{"formula": "bare Cu(111) surface", "case": "reaction Ru(tmm)(CO)3 → Ru(tmm)(CO)2* + CO* (Ru(tmm)(CO)3 = tricarbonyl(trimethylenemethane)ruthenium) at a full inhibitor layer of aniline (bound by aniline → C6H6N* + ½ H2; 5.4 per nm²), surface cell area 1.48 nm², p = 10 Pa", "xc": "transition-state theory on rev-vdW-DF2//r2SCAN+rVV10", "remark": "not checked against measurements; a higher saddle may lie on the way; a surface atom is drawn up, over an unknown barrier; an unconfirmed saddle; with estimated vibrations", "log10 of the rate constant of the reaction from the adsorbed state in s⁻¹ (250 °C)": -8.2, "log10 of the reverse rate constant in s⁻¹ (250 °C)": 9.9, "log10 of the forward rate per site in s⁻¹, ignoring the reverse reaction (250 °C)": -19.8}
{"formula": "amorphous HfO2 with 6.7 OH per 100 Å² of surface", "case": "reaction HfCl4 → HfCl3* + Cl* at a full inhibitor layer of octylphosphonic acid (bound by OctPO3H2 + OH* → PC8H17O3* + H* + H2O; 5.0 per nm²), surface cell area 1.19 nm², p = 10 Pa", "xc": "transition-state theory on optB88-vdW//r2SCAN+rVV10", "remark": "not checked against measurements; from a constrained structure, not a true saddle; one patch of a glass that a learned potential made; the reference layer relaxed to a lower form; with estimated vibrations", "log10 of the rate constant of the reaction from the adsorbed state in s⁻¹ (250 °C)": -25.6}
{"formula": "bare Ru(0001) surface", "case": "reaction Al(iBu)3 → Al(iBu)2* + iBu* (Al(iBu)3 = triisobutylaluminium) at a full inhibitor layer of aniline (bound by aniline → C6H6N* + ½ H2; 1.9 per nm²), surface cell area 1.57 nm², p = 10 Pa", "xc": "transition-state theory on rev-vdW-DF2//r2SCAN+rVV10", "remark": "not checked against measurements; an unconfirmed saddle; with estimated vibrations", "log10 of the rate constant of the reaction from the adsorbed state in s⁻¹ (250 °C)": -1.1}
{"formula": "amorphous SiO2 with 4.1 OH per 100 Å² of surface", "case": "reaction O-[C3H9Si]* + Mo(MeCp)(CO)2(NO) → O-Mo(CO)2(NO)* + [C3H9Si]MeCp (Mo(MeCp)(CO)2(NO) = dicarbonyl(methylcyclopentadienyl)(nitrosyl)molybdenum) at a full inhibitor layer of (dimethylamino)trimethylsilane (bound by SiMe3(NMe2) + H* → SiC3H9* + C2H7N; 2.8 per nm²), surface cell area 1.45 nm², p = 10 Pa", "xc": "transition-state theory on optB88-vdW//r2SCAN+rVV10", "remark": "not checked against measurements; from a constrained structure, not a true saddle; one patch of a glass that a learned potential made; the slab has a lower form; with estimated vibrations", "log10 of the rate constant of the reaction from the adsorbed state in s⁻¹ (250 °C)": -27.4}